{"compound": "Be6Al6C3Se5S4", "space_group": "P1, #1", "method": "r2SCAN", "incompressibility [GPa]": 97}
{"compound": "In2GaAlSe4", "space_group": "P3m1, #156", "system": "carriers: electrons", "method": "PBEsol, with the gap widened to HSE06's", "electronic dielectric constant with a scissor shift to the HSE06 band gap": 6.2, "static permittivity ε_s (HSE06-corrected band gap)": 8.5}
{"compound": "Zn3MnO4", "space_group": "Pmn21, #31", "system": "temperature: 300", "method": "r²SCAN+U", "remark": "without scattering by spins", "largest principal value of the r2SCAN+U BTE lattice thermal conductivity tensor at room temperature [W/(m·K)]": 28.79, "directionally averaged isotopically pure lattice thermal conductivity κ_lat at room temperature from the Boltzmann transport equation with r²SCAN+U [W/(m·K)]": 29.30, "κ_L along a at room temperature (BTE, r2SCAN+U) [W/(m·K)]": 26.77, "lattice contribution to the thermal conductivity along b at room temperature (Peierls–Boltzmann equation, r2SCAN with a Hubbard U correction) [W/(m·K)]": 27.08, "κ_ph ∥ c (300 K, BTE, r2SCAN with Hubbard U) [W/(m·K)]": 28.79}
{"compound": "Y2O2Te", "space_group": "I4/mmm, #139", "method": "HSE06", "calculated min. direct gap [eV]": 3.03}
{"compound": "K2ThCl6", "space_group": "P-62m, #189", "method": "PBEsol", "V/N [Å^3/atom]": 25.9}
{"compound": "ScTaN2 (11-28) surface", "space_group": "P63/mmc, #194", "method": "r2SCAN", "surface formation energy [J/m²]": 2.76}
{"compound": "ErCuO2", "space_group": "R-3m, #166", "method": "r²SCAN+U", "remark": "4f moments left out", "magnetization M [μ_B/atom]": 0.00}
{"compound": "LaMg4Pd", "space_group": "Pmma, #51", "method": "r2SCAN", "E_form [eV atom⁻¹]": -0.36}